DFT results

LDA gives a (10-10)-oriented surface of BaZrPd2Sb2 (space group P-3m1, #164) (11.8 Å thick layer) a calculated Eg of 0.00 eV.
r2SCAN predicts that substitutional Pb on the Sc site (Pb(Sc)) (next to 5 Bi and 1 Sb) in Sc4SbBi3 (space group P2/c, #13) (with 12.5% lead) has a density of states N(E) averaged over approximately EF ± 0.4 eV of 0.275 states/eV per atom.
HSE12s gives substitutional Zr on the vanadium site (Zr(V)) in VNbCSn (space group P-3m1, #164) (substitution level 1/8) a density of states N(E) averaged over approximately EF ± 0.4 eV of 0.419 states/eV per atom.
r2SCAN gives a slab cut parallel to the (100) plane of Co2Ge (thickness ≈ 7 Å) a total magnetic moment per atom of 0.96 Bohr magnetons per atom.
PBEsol predicts that MgZnHg2SeTe3 (space group Pmm2, #25) has a mean separation ⟨d⟩ between mercury and its 4 closest neighbors of 2.775 Å.
SCAN+rVV10 predicts that B substituting for O in Ti6CO2 (space group P-31m) (1 in 6) (remark: doubtful: it includes the strain energy of another functional's geometry) has a substitutional energy of 5.21 eV.
HSE06 predicts that a neutral Zn-on-Cd antisite defect (Zn(Cd)) (site 1 of 2) in MgCd2Zn4O7 (space group Cm, #8) (42 atoms per supercell, pure elements as reference) (remark: doubtful: it includes the strain energy of another functional's geometry) has a defect formation enthalpy ΔHf of -0.94 eV.
PBEsol gives the (001) surface of CV2 (space group Pbcn) (12.5 Å film) a density of states N(E) averaged over approximately EF ± 0.2 eV of 0.504 states/eV per atom.
LDA gives Ru substituting for Bi in skippenite (Bi2Se2Te) (space group R-3m) (1 in 14) (remark: doubtful: the moment doesn't fit the electron count, so bands are partly filled on this k-mesh) a net spin magnetisation per cell of 0.750 Bohr magnetons and a largest local magnetic moment (spin contribution) of 0.391 Bohr magnetons.
optB88-vdW gives a (0 1 0)-oriented surface of Sc2Zr2O7 (space group C2/m, #12) (13.3 Å thick layer) an E_vac − E_CBM of 3.03 eV.
PBEsol predicts that a slab cut parallel to the (100) plane of AuIn3 (thickness of about 10 Å, with substitution of the outermost In by Cu) (remark: doubtful: the cells may differ in a second way, such as a distortion that only some of them made, so their differences needn't come from the stated change) has a distance from a substituted site to the nearest host atom in the film of 2.573 Å.
SevenNet-l3i5 (machine-learned potential) gives neutral H in an interstitial position (H(i)) in La3IrAu (space group Cmcm, #63) (30 atoms per supercell, pure elements as reference) a defect formation enthalpy ΔHf of -0.76 eV.
PBEsol gives a (0 1 0)-oriented surface of Sc5GeS5 (space group C2/m, #12) (7.8 Å thick layer) a work function Φ of 3.79 eV.
r2SCAN predicts that Fe substituting for Cr in CrN (space group I4/m) (1 in 12) has a substitutional energy of 1.11 eV.
r²SCAN+rVV10 predicts that a neutral Mo-on-Se antisite defect (Mo(Se)) (site 3 of 6) in TaWMoSe6 (space group Cm, #8) (cell size N_atoms = 27) has an average outward displacement of the defect's nearest neighbors of -0.054 Å and a maximum displacement of a host atom from its unrelaxed position of 0.151 Å.
PBEsol predicts that Sc4AlN3 (space group P63/mmc, #194) has a heat of formation of -1.67 eV per atom.
r2SCAN gives ScRh4Ga3 (space group Pmmm, #47) a lattice parameter along the a axis of 3.172 Å, a b-axis lattice constant of 4.231 Å and a unit cell dimension c of 8.447 Å.
SG4 gives CdHg6ZnSe8 (space group P-42m, #111) a calculated energy of the lowest unoccupied state relative to the highest occupied state of 0.000 eV.
r²SCAN+D3(BJ) predicts that a 2D slab of Cu2VS4 (space group P-42m, #111) (2 ML) has a work function Φ of 6.13 eV.
r2SCAN predicts that CaNi3Al2 (space group P6/mmm, #191) has a density of states N(E) averaged over approximately EF ± 0.4 eV of 0.418 states/eV per atom.
r2SCAN gives substitutional Se on the Sb site (Se(Sb)) in GaAlSb2 (space group C222, #21) (substitution level 1/16) (remark: doubtful: the cells may differ in a second way, such as a distortion that only some of them made, so their differences needn't come from the stated change) a density of states N(E) averaged over approximately EF ± 0.4 eV of 0.352 states/eV per atom.
r²SCAN+D3(BJ) gives substitutional Li on the Pd site (Li(Pd)) (next to 11 Ag and 1 Pd) in Pd3Ag13 (space group Amm2, #38) (substitution level 1/6) a substitutional energy of -0.15 eV.
r2SCAN predicts that a neutral Sc-on-Pt antisite defect (Sc(Pt)) (site 2 of 3) in La2ScPt4Ga3 (space group P-4m2, #115) (30 atoms per supercell, pure elements as reference) has a defect formation enthalpy ΔHf of 0.77 eV.
WC gives La2PdAgGe2 (space group P-6m2, #187) a density of states N(E) averaged over approximately EF ± 0.2 eV of 0.679 states/eV per atom.